HSE06 gives Pd5SnSi (palladium tin silicide) (space group P4/mmm) (geometry optimized at the r²SCAN level) a ρ₀λ product along a (constant mean free path approximation) of 29.2 ×10⁻¹⁶ Ω m², a resistivity–mean free path product for transport along c, constant-λ approximation of 27.4 ×10⁻¹⁶ Ω m² and a constant-mean-free-path ρλ (harmonic mean over the three principal axes) of 28.6 ×10⁻¹⁶ Ω m².

RPBE predicts that a regular Si-O bond near the interface of SiO2 on Si(001) (0.7 Å into the amorphous SiO2 from interface 1, total charge 0, reaction: among the atoms of Si-O + H2, a step that breaks H-H and forms Si-H and O-H) (remark: one path at one site in one model; not checked against measurements) has a total-energy change from initial to final state of 1.40 eV.

r2SCAN+rVV10 gives HBr on GaN(0001) terminated by a 3:1 mix of OH and H2O on the top Ga atoms (intact molecule, surface coverage 0.95 nm^-2) (remark: the slab has an unscreened polarization field; the surface is metastable, as it has a lower form; at best metastable, as a reacted form is lower in r2SCAN+rVV10) a total Bader charge summed over the adsorbate atoms, net of nuclear charge of -0.01 e and an adsorption-induced change in vacuum level, ΔE_vac of 0.25 eV.

r2SCAN ΔSCF on r2SCAN+rVV10 geometries predicts that a C atom (bonded to H and 2 C, and to Si of the surface) of intact adsorbed acetylacetone (enol) on bare CoSi2(111), ending in a Si-Co-Si trilayer (coverage 0.91 per nm²) (remark: not checked against measurements) has a core-level C 1s binding-energy shift (relative to C bonded to H and 2 C in gaseous Hacac, after adding the adsorbate-free surface's work function) of -0.40 eV, an initial-state part of the C 1s shift (relative to C bonded to H and 2 C in gaseous Hacac, after adding the adsorbate-free surface's work function) of 2.30 eV and a final-state (screening) part of the C 1s shift (relative to C bonded to H and 2 C in gaseous Hacac, after adding the adsorbate-free surface's work function) of -2.70 eV.

rev-vdW-DF2 gives iPr-dad adsorbed on Ni/Si-terminated NiSi(111) (iPr-dad: 1,4-diisopropyl-1,4-diazabutadiene) (remark: the surface itself rearranges) a shortest N–Si bond length between adsorbate and surface of 1.76 angstrom, a shortest C–Si bond length between adsorbate and surface of 1.94 angstrom, a shortest N–Ni bond length between adsorbate and surface of 2.16 angstrom, a longest C–C bond in the adsorbed species of 1.56 angstrom and a longest intra-adsorbate C-N bond length of 1.51 angstrom.

LAK on r2SCAN geometries predicts that an O atom (neighbours Zn at 1.98 Å (which has 4 O), In at 2.11 Å (6 O), In at 2.14 Å (3 O), Zn at 2.22 Å (4 O); 3.5 Å from the defect) at an O vacancy holding one H (charge 0; as H on metal; the missing O was bonded to 1 In and 3 Zn; nearest metals In at 1.6 Å, Zn at 2.2 Å, Zn at 2.3 Å, Zn at 3.0 Å and In at 3.2 Å) in amorphous InGaZnO4 (remark: a learned potential made the glass; it may ionize in a larger cell; this form is never the stable one in HSE06) has a s-channel spin population in the atom's projector augmented-wave sphere of 0.007 electrons and an on-site p spin magnetisation within the PAW radius of 0.039 electrons.

PBEsol predicts that in-plane Ru-vacancy migration at the Σ3(112)[1-10] symmetric tilt GB in RuAl (CsCl type) (remark: not checked against measurements) has an activation energy for migration along [1-10] of 1.92 eV, an activation energy for migration along [11-1] of 2.55 eV, a lowest-direction migration energy relative to bulk of -0.27 eV and a migration barrier in the easiest direction minus the bulk's, plus the segregation energy of -0.46 eV.

PBEsol on r2SCAN geometries gives Mo interstitial in a-Ni50Ta50 (initial guess: largest voids, structure relaxed, mean across sites) (remark: not checked against measurements; a learned potential made the glass) a dissolution energy relative to bulk Mo of 0.82 eV and a solution energy at the transition state of the lowest-barrier hop (bulk Mo reference) of 2.24 eV.

r2SCAN predicts that compositionally disordered face-centered cubic Cu0.917Ga0.083 has a ⟨q_Bader(Cu)⟩ of -0.02 e and a ⟨q_Bader(Ga)⟩ of 0.25 e.

rev-vdW-DF2 predicts that (CH3)2NNH2 adsorbed on Ni(111) (remark: this method missed its lab check) has a binding energy to the surface (negative if bound) of -1.42 eV and an E_f [CH4(g)/NH3(g)/H2(g) reference] of 1.98 eV.

ωB97M-V/SMD//B3LYP-D4 predicts that the aqueous cleavage of the Si-N bond of Si(NHSiH3)3-NH2 (a cluster model of silicon nitride) by water (helped by ethylenediamine) (3 further explicit waters, etchant at 1 mol/L, associative path) (remark: this method missed its lab check) has a reactant complex (RC) electronic energy relative to infinitely separated reactants of -46.3 kJ mol⁻¹, an electronic energy ΔE of transition state 1 (hydrogen transfer and Si–O bond formation) referenced to the free reactants of -8.6 kJ mol⁻¹, a first-intermediate (adduct) electronic energy relative to the free reactants of -28.4 kJ mol⁻¹, an electronic energy of TS2 (H transfer) relative to the separated reactants of -11.9 kJ mol⁻¹, an INT2 (adduct) electronic energy relative to infinitely separated reactants of -70.3 kJ mol⁻¹ and an electronic energy of the silicon–nitrogen bond cleavage transition state (TS3) referenced to the infinitely separated reactants of -62.8 kJ mol⁻¹.

RPBE//r2SCAN+rVV10 gives the reaction GeH4(g) → GeH3* + H* (dissociative adsorption; GeH3 goes to the P atom and H to the Ge atom) at the two atoms of one dimer (bare Ge and bare P) on clean Ge(001)-2×1 (2.56 nm² cell) (remark: r2SCAN+rVV10 missed its lab check on barriers) a transition-state energy relative to the adsorbed state of 0.58 eV, a TS energy vs. separated reactants of 0.59 eV and a backward reaction barrier of 1.36 eV.